Calculations on substitutional Al on Si sites at the Σ11 (113)[1$\bar{1}$0] STGB in fluorite CoSi$_2$ (number of solute atoms per unit GB area = 2.13 nm⁻²) with DFT-r2SCAN yield a minimum Al-Co internuclear distance of 2.43 angstrom, a minimum Al-Si internuclear distance of 2.55 angstrom and an extra boundary-normal displacement of the grains compared with the clean boundary (positive = expansion) of 0.02 angstrom.